At the r2SCAN+U level, Ni12Zn6GdNaO32 [Cm] (remark: the magnetic order is undecided) shows a largest local moment of 6.77 μ_B.
At the r2SCAN+rVV10 level, Bi8GdGe7SbTe19 [Cm] (remark: the magnetic order is undecided) shows a largest local moment of 7.05 μ_B, a μ_0M_s of 0.07 T and an energy change from FM to the most stable non-FM ordering of 0.0 meV per magnetic atom.
At the r2SCAN level, Au6Cu32La18Ba2Cs [R-3m] (remark: the magnetic order is undecided) shows a largest local moment of 0.11 μ_B, a μ_0M_s of 0.01 T and a magnitude of the spin polarisation of the Fermi-level density of states of 0.00 %.
According to r2SCAN, the hafnium vanadium silicide Hf2V3Si [P63/mmc] has a largest local moment of 1.26 μ_B, a μ_0M_s of 0.13 T, a magnitude of the spin polarisation of the Fermi-level density of states of 19 % and an energy change from FM to the most stable non-FM ordering of -31 meV per magnetic atom.
According to r2SCAN, Cr2SbO6 [P42/mnm] has a largest local moment of 2.11 μ_B, a μ_0M_s of 0.63 T, a magnitude of the spin polarisation of the Fermi-level density of states of 100 % and an energy change from FM to the most stable non-FM ordering of 21 meV per magnetic atom.
According to r2SCAN, VCo2Cu [Fm-3m] has a largest local moment of 1.54 μ_B, a μ_0M_s of 0.00 T and a magnitude of the spin polarisation of the Fermi-level density of states of 0.00 %.
According to r2SCAN, Li5Ru4O12 [P2/m] has a largest local moment of 1.44 μ_B, a μ_0M_s of 0.00 T and an energy change from FM to the most stable non-FM ordering of -94.5 meV per magnetic atom.
At the r2SCAN level, Hf7RuO16 [P1] shows a largest local moment of 1.11 μ_B, a μ_0M_s of 0.00 T and an energy change from FM to the most stable non-FM ordering of -2 meV per magnetic atom.
At the r2SCAN+U level, the magnesium vanadium molybdenum oxide Mg32V7MoO40 [P2/m] shows a largest local moment of 2.23 μ_B and a μ_0M_s of 0.38 T.
According to HSE06, ZnCuGeO4 [P21/c] (remark: the magnetic order is undecided) has a largest local moment of 0.76 μ_B, a μ_0M_s of 0.00 T and an energy change from FM to the most stable non-FM ordering of 0.0 meV per magnetic atom.
According to r2SCAN+U+rVV10, Lu2Cu2O5 [Pna21] has a largest local moment of 0.67 μ_B, a μ_0M_s of 0.00 T and an energy change from FM to the most stable non-FM ordering of -1 meV per magnetic atom.
According to HSE06, orthorhombic perovskite CoNaF3 has a largest local moment of 2.65 μ_B, a μ_0M_s of 0.00 T and an energy change from FM to the most stable non-FM ordering of -40 meV per magnetic atom. Experiment gives it an ordered moment of 3.4 μB (for Co, 4.2 K).
At the r2SCAN+rVV10 level, Ba3O14 [Amm2] shows a largest local moment of 0.55 μ_B, a μ_0M_s of 0.37 T, a magnitude of the spin polarisation of the Fermi-level density of states of 100 % and an energy change from FM to the most stable non-FM ordering of 5 meV per magnetic atom.
According to r2SCAN+U+rVV10, the sodium lithium iron oxide Na2Li3Fe5O10 [R-3m] (remark: the magnetic order is undecided) has a largest local moment of 4.01 μ_B, a μ_0M_s of 0.00 T and an energy change from FM to the most stable non-FM ordering of -2 meV per magnetic atom.
At the r2SCAN level, the cobalt oxide CoO2 [Fd-3m] shows a largest local moment of 0.63 μ_B, a μ_0M_s of 0.38 T, a magnitude of the spin polarisation of the Fermi-level density of states of 100 % and an energy change from FM to the most stable non-FM ordering of 25 meV per magnetic atom.
According to r2SCAN, the copper nickel scandium sulfide CuNiSc4S8 [F-43m] (remark: the magnetic order is undecided) has a largest local moment of 1.47 μ_B, a μ_0M_s of 0.06 T, a magnitude of the spin polarisation of the Fermi-level density of states of 31 % and an energy change from FM to the most stable non-FM ordering of 0.0 meV per magnetic atom.
According to r2SCAN, the cobalt silicide Co5Si3 [Pbam] has a largest local moment of 1.15 μ_B, a μ_0M_s of 0.00 T, a magnitude of the spin polarisation of the Fermi-level density of states of 0.00 % and an energy change from FM to the most stable non-FM ordering of -12 meV per magnetic atom.
According to HSE06, NaBiNiWO6 [R3] has a largest local moment of 1.73 μ_B, a μ_0M_s of 0.00 T and an energy change from FM to the most stable non-FM ordering of -5.7 meV per magnetic atom.
According to r2SCAN+U+rVV10, the copper oxide Cu19O20 [P-1] has a largest local moment of 0.64 μ_B, a μ_0M_s of 0.00 T, a magnitude of the spin polarisation of the Fermi-level density of states of 0.00 % and an energy change from FM to the most stable non-FM ordering of -35 meV per magnetic atom.
At the r2SCAN level, UAu2Al2 [P4/nmm] shows a largest local moment of 2.67 μ_B, a μ_0M_s of 0.00 T, a magnitude of the spin polarisation of the Fermi-level density of states of 0.00 % and an energy change from FM to the most stable non-FM ordering of -36 meV per magnetic atom.
According to r2SCAN, the magnesium manganese nitride MgMnN2 [I-42d] has a largest local moment of 2.36 μ_B, a μ_0M_s of 0.00 T, a magnitude of the spin polarisation of the Fermi-level density of states of 0.00 % and an energy change from FM to the most stable non-FM ordering of -11 meV per magnetic atom.
At the r2SCAN level, the barium yttrium germanide BaYGe [P4/nmm] shows a largest local moment of 0.30 μ_B, a μ_0M_s of 0.00 T, a magnitude of the spin polarisation of the Fermi-level density of states of 0.00 % and an energy change from FM to the most stable non-FM ordering of -5.1 meV per magnetic atom.
According to r2SCAN, the ruthenium niobium oxide Ru7Nb3O20 [Pmmn] (remark: the magnetic order is undecided) has a largest local moment of 0.81 μ_B, a μ_0M_s of 0.00 T and a magnitude of the spin polarisation of the Fermi-level density of states of 0.00 %.
At the r2SCAN level, CoFeV6N8 [P3m1] (remark: the magnetic order is undecided) shows a largest local moment of 2.70 μ_B, a μ_0M_s of 0.27 T, a magnitude of the spin polarisation of the Fermi-level density of states of 8 % and an energy change from FM to the most stable non-FM ordering of 0.0 meV per magnetic atom.